First-principles data

RPBE at r2SCAN's lattice predicts that a substitutional silicon impurity at the gallium site next to a substitutional magnesium impurity at the gallium site in beta-gallium oxide (charge 0, at a 6-fold site of Ga and a 4-fold site of Ga, C1 symmetry, local vibrational mode: the highest of 4, mainly a stretch of O-Si) (remark: its lab check passed, but had no case like this) has a harmonic vibrational wavenumber of 915 cm-1.

optB86b-vdW on r2SCAN geometries gives interstitial Re in Ni3Si (Pm-3m) (remark: not checked against measurements; it pushes an atom of Ni off its site) an E<sub>sol</sub>(Re) vs. bulk Re of 4.73 eV.

PBEsol on r2SCAN geometries predicts that one impact of a neutral 25 eV Ar atom on (0001) surface of β-Si<sub>3</sub>N<sub>4</sub> bearing 6.0 NH<sub>2</sub> and 6.0 NH per nm², with 4.0 NH<sub>2</sub> per nm² replaced by Cl (normal-incidence trajectory, lateral offset 1.45 Å from Cl (0.3 Å above top) and 1.65 Å from H (0.8 Å below top), T = 0 K, evaluated when the force on the projectile is greatest) (remark: not checked against measurements; one trajectory, not a mean) has an E<sub>pot</sub> relative to the resting slab plus the isolated projectile of 8.56 eV.

LAK on r2SCAN geometries predicts that an O atom (bonded to 2 Ga and 1 Zn; 3.40 Å from the defect) at an O vacancy holding two H (charge +2; as one H on metal and a hydroxyl; the missing O was bonded to 3 Ga; nearest metals Ga at 1.9 Å, Ga at 2.0 Å, Ga at 2.1 Å, Zn at 3.0 Å and Ga at 3.1 Å) in amorphous Ga-Zn oxide (Ga:Zn = 5:1) (remark: such values missed their lab check; a learned potential made the glass; the sign means little, as η is near 1) has a C_Q(¹⁷O) of 3.77 MHz.

harmonic transition-state theory on RPBE//rev-vdW-DF2 gives the reaction Al(C2H5)2(dmap)* → Al(C2H5)2* + dmap* on Al/Cu-terminated θ-CuAl2(101) (dmap: 1-dimethylamino-2-propoxide) a decadic logarithm of the forward rate coefficient in s⁻¹ at 200 °C of 4.4, a decadic logarithm of the forward rate coefficient in s⁻¹ at 300 °C of 5.8, a decadic logarithm of the forward rate coefficient in s⁻¹ at 400 °C of 6.8, a log10 of the backward rate constant in site⁻¹ s⁻¹ at 300 °C and unit coverages of 5.1 and a log10 of the reactive sticking probability at 300 °C of -13.6.

r2SCAN ΔSCF on r2SCAN+rVV10 geometries gives a surface O atom (bonded to Zn, and to Sn of the adsorbate; 0.5 Å above the adsorbate-free surface's top heavy atom) beside the adsorbed product of the step O-H* + SnBr4 → O-SnBr3* + HBr on hydroxylated wurtzite ZnO(0001), with 5.6 bridging OH per nm² (coverage 0.92 per nm²) (remark: its lab check passed, but had no case like this; the slab has an unscreened polarization field; the slab's own field lowers the top's lines by roughly 0.2 eV against the substrate's; the product may have lower forms) a binding energy E<sub>b</sub> of the oxygen 1s level with respect to the vacuum level of the surface without adsorbates (calibrated to one measured line) of 532.60 eV, a ΔBE(O 1s) vs. the substrate peak of -0.67 eV and an initial-state contribution to the O 1s core-level shift relative to the substrate peak of -0.58 eV.

r2SCAN on HSE06 geometries gives a substitutional barium impurity at the hafnium site in monoclinic hafnium oxide (P2<sub>1</sub>/c, #14) (charge -1, spin 1/2, about C1 symmetry, nucleus: Hf with 7 O at 2.04 to 2.21 Å, 2.16 Å from the atom with the most spin) (remark: this charge is never the stable one) a spin density integrated over the atom's Voronoi cell of -0.006 electrons.

finite-field PBEsol predicts that those unreacted O-H bonds that were held in place (4 per cell) around the step O-H* + SiMe3(NMe2) → O-SiMe3* + HNMe2 on OH/Si(111) at 1 ML coverage (one OH atop each surface Si) (in-plane cell area of 1.2 nm²) (remark: not checked against measurements; an idealized termination; each bond is taken as a local mode) has a combined infrared band strength of their stretches prior to the step, for polarisation normal to the surface of 51 km/mol.